Computed values

Ba2Cu(PO4)2 (C2/m) by DFT-r2SCAN → root-mean-square displacement of Ba along one axis at 298 K 0.091 angstrom, root-mean-square displacement of Cu along one axis at 298 K 0.085 angstrom, root-mean-square displacement of P along one axis at 298 K 0.084 angstrom, root-mean-square displacement of O along one axis at 298 K 0.109 angstrom
Ba4Ti3O10 (I4/mmm) by DFT-r2SCAN → calculated band-gap energy 2.15 eV
Li4NCl (R-3m) by DFT-r2SCAN → vibrational Helmholtz free energy at 50 K 64 meV/atom, vibrational Helmholtz free energy at 100 K 63 meV/atom, vibrational Helmholtz free energy at 200 K 55 meV/atom, vibrational Helmholtz free energy at 298 K 39 meV/atom, vibrational Helmholtz free energy at 600 K -46 meV/atom, vibrational Helmholtz free energy at 1000 K -214 meV/atom
CuGeAsS (R3m) by r2SCAN + SOC (remark: The undoped crystal's own electrons and holes change the coefficient by 10 μV/K or more up to 10²⁰ per cm³ at 300 K, up to 10²⁰ at 600 K and up to 10²¹ at 900 K, and the second set's often at heavier doping and lower temperature too. Those values, of which some even have their sign reversed, hang on the overlap, and on giving electrons and holes the same relaxation time. r2SCAN can close a real gap. HSE06 gives these bands a gap of 0.40 eV) → conductivity-to-relaxation-time ratio (undoped, a direction, 300 K) 5.3 ×10¹⁸ per Ω m s, conductivity-to-relaxation-time ratio (undoped, a direction, 600 K) 12 ×10¹⁸ per Ω m s, conductivity-to-relaxation-time ratio (undoped, a direction, 900 K) 21 ×10¹⁸ per Ω m s, σcc/τ at zero doping and T = 300 K 3.5 ×10¹⁸ per Ω m s, σcc/τ at zero doping and T = 600 K 7.5 ×10¹⁸ per Ω m s, σcc/τ at zero doping and T = 900 K 12 ×10¹⁸ per Ω m s